Computed values

Formula & Symmetry & System & Method & Remark & Work function φ [eV] \\
\hline
PtGaAl4 & I4_1/amd & (1 1 0) slab, 6.3 Å film & r²SCAN+SOC & - & 4.66 \\
NbSn2S6 & - & neutral Nb vacancy in a sheet, 36-atom cell & SOGGA & - & 6.35 \\
ZrNiGe & Pnma & (0 0 1) slab, 14.6 Å film & LDA & - & 3.74 \\
Sc2MoSi2 & P4/mbm & (100) surface, 13.3 Å film & PBEsol & - & 3.80 \\
RhCo4Ga5 & P4/mmm & (1 1 0) slab, 6.1 Å film & HSE06 & doubtful & 4.42 \\
Ta5Mo4 & I4/mmm & (1 1 0) slab, 13.6 Å film & r²SCAN+SOC & - & 4.77 \\
Y4RhNi & C2/c & (0 0 1) slab, 10.1 Å film & r²SCAN+rVV10 & - & 3.02 \\
ordered RuGe0.5Si0.5 & Fm-3m & (1 1 0) slab, 6.3 Å film & r²SCAN+SOC & - & 4.80 \\
In2BiTe & Cmcm & (010) surface, 8.9 Å film & PBEsol & - & 4.68 \\
NbMoS2Se2 & - & nanosheet & HSE06 & doubtful & 5.77 \\
SrAuAg & P-6m2 & (11-20) slab, 7.1 Å film & PBEsol & doubtful & 3.52 \\
Ir4InSe8 & F-43m & (0 0 1) slab, 10.6 Å film & PBEsol & - & 5.10 \\
NiI3 & R-3 & nanosheet, 2 layers & r²SCAN+rVV10 & - & 5.90 \\
BaIrIn2 & Cmcm & (1 1 0) slab, 4.1 Å film & HSE06 & doubtful & 3.30 \\
LaAuInGa2 & Imm2 & (1 0 0) slab, 8.7 Å film & N12 & - & 3.68 \\
Sc3PdO & Cmcm & (1 1 0) slab, 9.5 Å film & PBEsol & - & 3.20 \\